| Formula | System | Method | Remark | Minimum E_seg with respect to an equivalent bulk NiAl site (negative if bound) [eV] |
|---|---|---|---|---|
| Sn on the Al site at the Σ3 (112)[1-10] symmetric tilt grain boundary of CsCl-type NiAl | solute coverage 1.24 atoms/nm² | DFT (PBEsol) | not checked against measurements | -0.31 |